Computed values

ωB97X-D3(BJ) run on pre-reactive complex for the protonolysis reaction Rh(CH₃O)₂F₄ + CH₃OH → Rh(CH₃O)₃F₃ + HF in the gas phase, total spin 3/2 finished: r(Rh–F) of the scissile bond = 2.09 Å, Mayer bond order (MBO) of the Rh–F bond cleaved during the reaction = 0.34, r(H–O) of the scissile bond = 1.34 Å, Mayer bond order (MBO) of the H–O bond cleaved during the reaction = 0.34, Rh–O distance (bond formed in the reaction) = 3.69 Å, MBO of the Rh–O bond that forms in the reaction = 0.00